First-principles data

The (001) surface plane of LaPdSn (Pnma) (11.9 Å film) was studied in r²SCAN+SOC, where its electron work function equals 2.93 eV.

Within r2SCAN meta-GGA, the (101̄0) surface plane of Sc₆WSb₂ (P6̄2m) (13.1 Å film) is found to have an electron work function of 3.08 eV.

Within HSE06 hybrid DFT, the (010) surface of Mg2Ir3Zn3 (Amm2) (11.8 Å film) (remark: doubtful) is found to have an electron work function of 4.50 eV.

Within DFT-LDA, the (110) surface plane of Ba₂IrAuGe (P4/nmm) (4.3 Å film) (remark: doubtful) is found to have an electron work function of 2.50 eV.